HISS predicts that C_O defect near the interface between amorphous HfO$_2$ and the amorphous InGa$_3$Zn$_2$O$_8$ beneath it (in the amorphous HfO$_2$, 0.1 Å away from interface 1) (remark: one site in one model; one charge is only metastable; includes a wider rearrangement of the stack; the same calculation in HSE06 missed its lab check) has a trap energy E$_T$ − E$_V$ for the +6/+4 transition, with respect to the a-InGa$_3$Zn$_2$O$_8$ valence band of 4.10 eV, a trap energy E$_T$ − E$_V$ for the +1/0 transition, with respect to the a-InGa$_3$Zn$_2$O$_8$ valence band of 4.55 eV and a trap energy E$_T$ − E$_V$ for the 0/-1 transition, with respect to the a-InGa$_3$Zn$_2$O$_8$ valence band of 4.34 eV.
HISS gives N_O defect near the interface between amorphous Al$_2$O$_3$ and the amorphous InGa$_3$Zn$_2$O$_8$ beneath it (d = 0.7 Å from interface 1 into a-Al$_2$O$_3$, local coordination 3 × Al) (remark: one site in one model; includes a wider rearrangement of the stack; not converged with the cell's size; an unsure charge correction; the same calculation in HSE06 missed its lab check) a trap energy E$_T$ − E$_V$ for the +5/+4 transition, with respect to the a-InGa$_3$Zn$_2$O$_8$ valence band of 1.86 eV and a trap energy E$_T$ − E$_V$ for the +4/+1 transition, with respect to the a-InGa$_3$Zn$_2$O$_8$ valence band of 2.01 eV.